First-principles data

| compound | symmetry | system | method | remark | energy of substitution [eV] |
|---|---|---|---|---|---|
| Cr3Si-type PtV3 | - | substitutional Pd impurity at the vanadium site (Pd_V), 1 in 24 | vdW-DF2 | doubtful: it includes the strain energy of another functional's geometry | 0.4 |
| vanadium boride V3B2 | P4/mbm | substitutional Au impurity at the vanadium site (Au_V) (12-fold site), 1 in 18 | GGA-PBEsol | - | 2.0 |
| WCrMn4 | F-43m | Ni substituting for Cr, 1 in 4 | SOGGA11 | - | 0.0 |
| NiCu2Al3 | P4/mmm | Li substituting for Cu, 1 in 8 | r²SCAN | - | 0.2 |
| HS2Ta | R3m | substitutional I impurity at the S site (I_S) (site 1 of 2), 1 in 14 | LDA | doubtful: it includes the strain energy of another functional's geometry | 1.9 |
| gold indium tin antimonide Au7InSn2Sb2 | Fmmm | substitutional Ag impurity at the Au site (Ag_Au) (6-fold site), 1 in 14 | r²SCAN | - | 0.6 |
| Ti-In compound Ti2In | I4/mmm | substitutional Ag impurity at the In site (Ag_In), 1 in 9 | PET-OMat-S (machine-learned potential) | - | 0.5 |
| BaCu | R-3m | Y substituting for Ba, 1 in 14 | BEEF-vdW | doubtful: it includes the strain energy of another functional's geometry | 0.5 |
| 3R beta-CCuNS | - | substitutional Mn impurity at the Cu site (Mn_Cu), 1 in 8 | vdW-DF2 | doubtful: it includes the strain energy of another functional's geometry | 0.7 |
| CaCu3O4 | Cmmm | Ba substituting for Ca, 1 in 4 | PET-OMat-S (machine-learned potential) | - | 0.7 |
| Pd2Ag7 | P-62m | Cd substituting for Ag (13-fold site), 1 in 21 | HSE | doubtful | -0.6 |
| akimotoite (MgO3Si) | - | substitutional Pt impurity at the Mg site (Pt_Mg), 1 in 8 | rev-vdW-DF2 | doubtful: it includes the strain energy of another functional's geometry | 8.4 |
| 2H-Ag | - | substitutional Sn dopant (Sn_Ag), 1 in 36 | optB88-vdW | doubtful: it includes the strain energy of another functional's geometry | -0.3 |
| ZrCu4Al | F-43m | Si substituting for Al, 1 in 4 | LDA | doubtful: it includes the strain energy of another functional's geometry | 1.0 |
| wurtzite MgSe | - | substitutional I impurity at the Se site (I_Se), 1 in 36 | SOGGA | doubtful: it includes the strain energy of another functional's geometry | 1.9 |
| Ni-In compound Ni2In3 | P-3m1 | substitutional vanadium impurity at the Ni site, 1 in 12 | r²SCAN | - | 1.2 |
| ilmenite-type NiO3Ti | - | substitutional As impurity at the Ni site (As_Ni), 1 in 8 | GGA-PBEsol | not the ground state | 0.6 |
| Hf-Pd-In compound HfPd12In3 | P4/mmm | substitutional Ag impurity at the Pd site (Ag_Pd) (site 2 of 5), 1 in 24 | HSE | doubtful: it includes the strain energy of another functional's geometry | 0.3 |
| Sc2InS4 | I41/amd | Se substituting for S, 1 in 16 | HSE | - | 0.1 |
| RhP3 | Im-3 | Fe substituting for Rh, 1 in 8 | OFR2 | doubtful: it includes the strain energy of another functional's geometry | 0.7 |
| iron thallium sulfide Fe2TlS2 | I4/mmm | substitutional Ni impurity at the Fe site (Ni_Fe), 1 in 10 | MS0 | doubtful: it includes the strain energy of another functional's geometry | 0.0 |
| Cd6HgSeTe6 | R3m | substitutional Sb impurity at the Te site (Sb_Te) (site 4 of 6), 1 in 18 | r²SCAN+D4 | - | 1.2 |
| triclinic NbS3 | - | substitutional Pb impurity at the Nb site (Pb_Nb) (site 1 of 2), 1 in 8 | HSE06+D3(BJ) | doubtful: it includes the strain energy of another functional's geometry | 4.2 |
| Ca-Rh-Ir-Sn compound Ca2RhIr3Sn4 | C222 | substitutional As impurity at the Sn site (As_Sn) (site 2 of 3), 1 in 12 | PET-OMat-S (machine-learned potential) | - | 0.0 |
| palladium niobium telluride PdNb2Te6 | - | substitutional Mo impurity at the Nb site (Mo_Nb) in a sheet, 1 in 6 | GGA-PBEsol | - | 1.0 |
| Fe2Ge3 | P-4c2 | Si substituting for Ge (5-fold site), 1 in 24 | GGA-PBEsol | - | -0.5 |
| ScZn2Ge | P4/mmm | In substituting for Ge, 1 in 8 | GGA-PBEsol | - | 0.5 |
| As3Ga4Sb | I-42m | substitutional Si impurity at the Ga site (Si_Ga), 1 in 20 | LDA | doubtful: it includes the strain energy of another functional's geometry | 1.2 |
| Pd-Cu-Sn compound PdCu2Sn2 | P-6m2 | substitutional Li impurity at the Pd site (Li_Pd), 1 in 6 | HSE | doubtful: it includes the strain energy of another functional's geometry | 1.0 |
| Ca-Mg-Ag compound Ca4MgAg5 | P4/mmm | substitutional Sr impurity at the Ca site (Sr_Ca) (8-fold site), 1 in 16 | r²SCAN | - | 0.2 |
| scandium indium aluminum nitride Sc2In2AlN5 | R-3m | substitutional Hf impurity at the Sc site (Hf_Sc), 1 in 8 | r²SCAN | doubtful | 1.0 |
| hafnium zirconium nitride HfZr3N2 | Cmmm | substitutional Mo impurity at the Hf site (Mo_Hf), 1 in 4 | r²SCAN | - | 1.6 |